DFT results

compound; symmetry; functional; formation energy [eV/atom]
As1 Mg1 Sb1 Si1; I2₁2₁2₁; GGA-PBEsol; -0.13